DFT results

formula; system; theory; remark; Hf 4f7/2 binding energy (referenced to the vacuum level of the adsorbate-free surface, calibrated to one measured line) [eV]
clean (1̄11) face of HfO₂ in the monoclinic phase; "surface Hf atom (bonded to 6 O, and to N of the adsorbate; 1.3 Å below the adsorbate-free surface's top heavy atom) beside intact adsorbed NMe3, coverage 0.76 × 10¹⁴ cm⁻²"; r2SCAN ΔSCF on r2SCAN+rVV10 geometries; "its lab check passed, but had no case like this; its calibration, in a metal, may not carry over; less sure for a transition metal in a compound"; 21.63